Calculated properties

At the r2SCAN+rVV10 level, one He atom in SiO2 glass (diffusion bottleneck of a single cell, in an Si6O6 ring, centered 2.31 Å from the closest atom of the guest-free glass, closest contact d(He–O) = 2.47 Å) (remark: a learned potential made the glass) shows a distance covered in the barrier-crossing hop of 4.3 Å, a max net atomic shift over the hop (glass atoms only) of 0.1 Å, a ΔE‡ for that one hop from the shallower to the deeper site (coarser settings) of 0.15 eV and an Em of that single hop from its lower-energy site (coarser settings) of 0.16 eV.
At the HSE06 on r2SCAN geometries level, an O atom (bonded to 2 Ga and 1 Zn; 3.95 Å from the defect) at interstitial H (charge +1; as a hydroxyl; nearest metals Zn at 2.5 Å, In at 2.6 Å, Zn at 2.6 Å, Ga at 2.7 Å and Zn at 2.9 Å) in amorphous InGaZnO4 of low density (5.53 g/cm³) (remark: such values missed their lab check; a learned potential made the glass; the structure isn't a minimum in HSE06; includes a lasting rearrangement of the glass) shows a C_Q (e²qQ/h) of ¹⁷O of 5.59 MHz.
According to HSE06-D3(BJ)//r2SCAN+rVV10, the reaction Zn* + F* + Sn(acac)2(g) → Zn(acac)* + SnF(acac)(g) at a top Zn atom (originally bonded to 5 F) on ZnF2(110) facet (1.65 nm² surface cell) (remark: not checked against measurements) has a reaction energy of ligand uptake of -0.66 eV.
At the rev-vdW-DF2 level, a Co adatom on bare AlN(10-10) (remark: the same calculation in r2SCAN+rVV10 missed its lab check on barriers; assumes that the spin changes freely along the path; functionals disagree on its spin) shows a lowest hopping diffusion barrier of 0.464 eV and a second-lowest directional hopping barrier for surface diffusion of 1.440 eV.
According to CCSD(T)//ωB97X-D3(BJ), the gas-phase dissociative electron attachment e⁻ + Mg(tBu)Cl → Mg(tBu)⁻ + Cl (remark: not checked against measurements) has an Eth (thermochemical, 0 K) of 3.76 eV.
According to r2SCAN+rVV10, wurtzite GaN with Y on 16.7% of the cation sites ((0001) film at +2% biaxial strain, one quasi-random Ga40Y8N48 cell) has an effective coordination number of Ga of 4.0, a mean bond length at Ga sites of 1.976 Å, an effective coordination number of Y of 4.1, a mean bond length at Y sites of 2.237 Å, an effective coordination number of N of 3.8 and a mean bond length at N sites of 1.996 Å.
According to dielectric-dependent range-separated hybrid r2SCAN, iridium atom replacing platinum in a free-standing 1T-PtSe2 monolayer has a q at EF = E_VBM + Eg/2 of -1 e, an upper limit of the stable charge-state range of 1 e and a smallest stable q (signed) of -1 e.
According to DFT (r2SCAN), Ge (Fd-3m, no. 227) (fully relaxed (111)[-1-12] shear deformation) (remark: past the first instability in r2SCAN) has a lowest phonon frequency at 24.5% shear strain (small-supercell wavevectors, translational modes excluded, negative if imaginary) of 1.62 THz.
At the PBE0-D3(BJ)//ωB97X-D3(BJ) level, the gas-phase dissociative electron attachment e⁻ + RuCpH(CO) → RuH(CO) + Cp⁻ (remark: not checked against measurements) shows an Eth (thermochemical, 0 K) of 1.92 eV.
According to ωB97M-V without VV10//ωB97X-D3(BJ), gaseous HfClBr (name: bromochlorohafnium) (remark: not checked against measurements; spin-contaminated) has a static electronic polarizability (αxx + αyy + αzz)/3 of 13.5 Å^3.
According to r2SCAN+rVV10//rev-vdW-DF2, gaseous Zn2(C7H16NO)2(Et)2 in the saturated vapor over solid Zn2(C7H16NO)2(Et)2 (C7H16NO has SMILES CN(C)CCC(C)(C)[O-]) (molecular solid crystallizing in P21/c, primitive cell containing 2 formula units) (remark: the same calculation in rev-vdW-DF2 missed its lab check on differences between like compounds; melting and decomposition are ignored) has a mole fraction x at the 1 Torr vapor-pressure temperature of 1.
At the ωB97M-V//ωB97X-D3(BJ) level, the gas-phase dissociation Fe(C2Me2)(CO)3 → Fe(C2Me2)(CO)2 + CO (C2Me2: 2-butyne) (remark: not checked against measurements; the double hybrid and the other functionals disagree) shows a BDE at 0 K of 1.06 eV.
At the HISS level, one added water molecule (whole or as two hydroxyls) in amorphous In-Ga oxide (In:Ga = 1:1) (at a site beside a void where it rests at charge 0 as two hydroxyls, with O bonded to Ga at 1.87 Å, In at 2.08 Å, and O bonded to Ga at 2.03 Å, In at 2.17 Å, Fermi level at the conduction band minimum, against water vapour) (remark: a learned potential made the glass; not checked against measurements, and a related check on crystals missed; without dispersion; one site in one model) shows a formation energy at charge 0 of -0.73 eV.
According to LC-ωPBE-D3(BJ)/SMD//B3LYP-D4, aqueous Si–N hydrolysis of the Si(NH2)2F-NH2 cluster model of SiN_x with water as the attacking species (3 additional explicit water molecules, pure water, associative mechanism) (remark: this method missed its lab check; the change with temperature is unreliable; ωB97M-V's Si-N barriers are far below those from measured etch rates) has a decadic logarithm of the Eyring–Polanyi rate per bond in s⁻¹ at 80 °C in neat water of 2.2 and a decadic logarithm of the Eyring–Polanyi rate per bond in s⁻¹ at 160 °C in neat water of 2.2.
At the ωB97X-D3(BJ) level, the gas-phase protolysis Ni(CH2CHCH2)Cp + HCl → NiCpCl + CH3CHCH2 shows a ΔS of reaction at 1 bar and 298 K of 47.7 J/(mol K) and a zero-point energy correction to the reaction enthalpy of 7.6 kJ/mol.
At the ωB97X-D3(BJ) level, gaseous Hf(N(SiH3)2)(CH3O)(MeCp)(CH3) shows a total dipole moment of 2.65 D.
At the DFT-PBEsol level, polar orthorhombic (Pca21) Hf0.5Zr0.5O2 with Si on 6.25% of the cation sites ((111) film at 0% biaxial strain, one quasi-random Hf15Zr15Si2O64 cell, uniform polarization reversal with the polar and spacer layers swapping roles) (remark: the same calculation in r2SCAN+rVV10 missed its lab check; another path to the same state is lower; real films switch at far lower fields) shows a forward intrinsic coercive field (maximum-slope estimate from the switching path) of 7.2 MV/cm and an ideal coercive field from the steepest point of the switching energy profile, backward of 7.4 MV/cm.
According to a collision-limit estimate on ωB97M(2)//PBE0-D3(BJ) with Lindemann falloff, the gas-phase reaction Al(N(CH3)2)2Cl → Al(N(CH3)2)(CH3N)Cl + CH3 (remark: not checked against measurements) has a log10 of the upper-bound rate coefficient in s⁻¹ (300 °C, 100 Pa N2 buffer gas) of -14.0.
At the r2SCAN on r2SCAN+rVV10 geometries level, a free-standing (111) slab of nonpolar orthorhombic (Pbcn) Hf0.5Zr0.5O2 with 5 cation layers (bare slab biaxially strained by +3%, Hf and Zr on alternating cation planes, indices based on a 4.9 × 5.7 × 5.2 Å unit cell) (remark: not checked against measurements) shows a relative energy of the identically strained bulk counterpart (unstrained monoclinic P21/c bulk taken as zero) of 160.0 meV per cation.
According to scalar-relativistic r2SCAN, an isolated neutral Be–Tl atom pair (lowest-energy state found, with respect to the isolated atoms) (remark: not checked against measurements; lacks spin-orbit coupling, which matters here) has a two-body interaction energy at 1.3 Å separation of 14.47 eV, a two-body interaction energy at 1.4 Å separation of 9.631 eV, a two-body interaction energy at 1.5 Å separation of 6.334 eV, a two-body interaction energy at 1.6 Å separation of 4.086 eV, a two-body interaction energy at 1.8 Å separation of 1.561 eV and a two-body interaction energy at 2 Å separation of 0.207 eV.
At the PBEsol on rescaled r2SCAN geometries level, an unsupported Ø 1.47 nm nanowire with [100] axial orientation, made of AlRu (Pm-3m, no. 221) (38 atoms/cell, cell formula Al19Ru19) (remark: this method missed its lab check on elements' work functions) shows a work function Φ of 4.36 eV.
According to r2SCAN+rVV10, polar orthorhombic (Pca21) HfO2 with Ba on 3.12% of the cation sites and compensating vacancies on 1.56% of the O sites (film constrained in plane to the (111) net of the polar phase, biaxially strained by +1%, own lowest-energy orientation, alloy modeled by one Hf31BaO63 SQS) has an average Bader charge of Ba of 1.53 e, an average Bader charge of Hf of 2.73 e and an average Bader charge of O of -1.37 e.
At the rev-vdW-DF2 level, Rh(111) with adsorbed Rh(CH2CHCH2)(CH2CHCH) (remark: this method missed its lab check) shows a reaction energy of formation from solid rhodium, gaseous CH4 and gaseous H2 of 4.97 eV.
According to r2SCAN-D4//ωB97X-D3(BJ), the reaction GeH2(C2H4)(g) + e⁻ → GeH(C2H4)(g) + H⁻(g) (remark: not checked against measurements) has an Eth (thermochemical, 0 K) of 2.14 eV.